Computed values

At the r²SCAN+U level, Fe16SnSi15O48 (space group P1, No. 1) shows a largest atomic moment of 3.50 μB, a magnetisation of 0.00 T and a lead of parallel spins over the best other order of -2 meV per magnetic atom.
According to r²SCAN, MgAlV4O8 (space group F-43m, No. 216) (remark: the magnetic order is undecided) has a largest atomic moment of 1.59 μB, a magnetisation of 0.00 T and a size of the spin polarisation at Fermi level of 0.00 %.
At the r²SCAN+U level, MnUO4 (space group Cmmm) shows a largest atomic moment of 4.13 μB, a magnetisation of 0.74 T and a lead of parallel spins over the best other order of 5 meV per magnetic atom.
At the r²SCAN level, Zr6Ga2C (space group P2_1/c, No. 14) (remark: the magnetic order is undecided) shows a largest atomic moment of 0.08 μB, a magnetisation of 0.07 T and a size of the spin polarisation at Fermi level of 16 %.
According to r²SCAN, CrSeS (space group Imma, No. 74) has a largest atomic moment of 2.56 μB, a magnetisation of 0.44 T, a size of the spin polarisation at Fermi level of 62 % and a lead of parallel spins over the best other order of 42 meV per magnetic atom.
At the r²SCAN+rVV10 level, Mn3VS4 (space group R-3m) shows a largest atomic moment of 4.27 μB, a magnetisation of 0.00 T and a lead of parallel spins over the best other order of -119 meV per magnetic atom.
According to r²SCAN, Cu2Mn4TeSe6S (space group R-3m, No. 166) has a largest atomic moment of 3.81 μB, a magnetisation of 0.56 T, a size of the spin polarisation at Fermi level of 93 % and a lead of parallel spins over the best other order of 45 meV per magnetic atom.
At the HSE level, NaGdNiWO6 (space group P2_1, No. 4) shows a largest atomic moment of 6.87 μB, a magnetisation of 0.00 T and a lead of parallel spins over the best other order of -3 meV per magnetic atom.
According to r²SCAN, Ca16La7BeSb8O48 (space group P1, No. 1) (remark: the magnetic order is undecided) has a largest atomic moment of 0.11 μB, a magnetisation of 0.01 T and a size of the spin polarisation at Fermi level of 79 %.
At the r²SCAN level, Eu2Pd6Si (space group R-3m, No. 166) (remark: the magnetic order is undecided) shows a largest atomic moment of 6.66 μB, a magnetisation of 0.97 T, a size of the spin polarisation at Fermi level of 79 % and a lead of parallel spins over the best other order of 0.0 meV per magnetic atom.
According to r²SCAN, Ti4Pt4AlGe3 (space group P-43m) has a largest atomic moment of 0.21 μB, a magnetisation of 0.04 T and a size of the spin polarisation at Fermi level of 54 %.
According to r²SCAN, Ti2Ir3Al (space group P-3m1, No. 164) has a largest atomic moment of 0.53 μB, a magnetisation of 0.23 T, a size of the spin polarisation at Fermi level of 76 % and a lead of parallel spins over the best other order of 22 meV per magnetic atom.
According to r²SCAN, CaTc2Ge2 (space group I4/mmm) has a largest atomic moment of 0.96 μB, a magnetisation of 0.00 T, a size of the spin polarisation at Fermi level of 0.00 % and a lead of parallel spins over the best other order of -7 meV per magnetic atom.
At the r²SCAN level, NbSi2N4 (space group P63/mmc) shows a largest atomic moment of 0.37 μB, a magnetisation of 0.00 T and a lead of parallel spins over the best other order of -4.4 meV per magnetic atom.
According to r²SCAN, TiFe14Co26Ni4Cu2Ga16Ge (space group Pm, No. 6) (remark: the magnetic order is undecided) has a largest atomic moment of 3.08 μB, a magnetisation of 1.17 T, a size of the spin polarisation at Fermi level of 10 % and a lead of parallel spins over the best other order of -1 meV per magnetic atom.
According to r²SCAN, CaDyCo2Si2 (space group P4/nmm, No. 129) (remark: 4f moments left out) has a largest atomic moment of 0.96 μB, a magnetisation of 0.00 T, a size of the spin polarisation at Fermi level of 0.00 % and a lead of parallel spins over the best other order of -21 meV per magnetic atom.